Computed values

Compound	Case	Theory	Result
fourth transition state in the aqueous cleavage of the Si-N bond of Si(NHSiH3)2F-NHSiH3 (a cluster model of silicon nitride) by water (helped by acetic acid)	3 further explicit waters, etchant at 1 mol/L, associative path; at this point: Si-N breaks	B3LYP-D4/C-PCM	Si–N distance to the leaving group 2.732 Å; magnitude of the imaginary frequency ν‡ 58 1/cm
third intermediate in the aqueous cleavage of the Si-N bond of SiF2-NH in the ring SiF2NH(SiH2NH) (a cluster model of silicon nitride) by water (helped by H3PO4)	3 further explicit waters, etchant at 1 mol/L, associative path; at this point: adduct	B3LYP-D4/C-PCM	Si–N distance to the leaving group 1.786 Å
TS2 for the aqueous acid hydrolysis of the Si-N bond in the SiF3-N(SiH3)2 silicon nitride cluster by H3O⁺	no further explicit waters, etchant at 1 mol/L, associative path; at this point: Si-N breaks and H transfer	B3LYP-D4/C-PCM	Si–N distance to the leaving group 3.076 Å; magnitude of the imaginary frequency ν‡ 124 1/cm
the second transition state in the aqueous cleavage of the Si-N bond of Si(NH2)2(OH)-NHSiH3 (a cluster model of silicon nitride) by HF	6 further explicit waters, etchant at 1 mol/L, associative path; at this point: H transfer	B3LYP-D4/C-PCM	Si–N distance to the leaving group 1.738 Å; magnitude of the imaginary frequency ν‡ 626 1/cm
second transition state of Si-N bond rupture in Si(CH3)2(NH2)-NHSiH3, modelling SiCN, by OH⁻(aq) with N(CH3)4⁺(aq)	3 further explicit waters, etchant at 1 mol/L, its parts already together, associative path; at this point: Si-N breaks and H transfer	B3LYP-D4/C-PCM	Si–N distance to the leaving group 2.131 Å; magnitude of the imaginary frequency ν‡ 1072 1/cm
first transition state in the aqueous cleavage of the Si-N bond of Si(CH3)(OH)2-NHSiH3 (a cluster model of SiCN) by HF with HCl	3 further explicit waters, etchant at 1 mol/L, its parts already together, associative path; at this point: Si-F forms and H transfer	B3LYP-D4/C-PCM	Si–N distance to the leaving group 1.926 Å; magnitude of the imaginary frequency ν‡ 224 1/cm; r(Si–F, forming) 2.278 Å; angle θ between the incipient bond and the bond to the leaving group (LG) 176 °